{"formula": "Bi₅Sn", "sg": "P6̄2m", "xc": "PBEsol", "energy of formation [eV/atom]": 0.08}
{"formula": "GaSbO₄", "sg": "P3₁21", "xc": "PET-OMAD-S (machine-learned potential)", "volume [Å³/atom]": 15.2}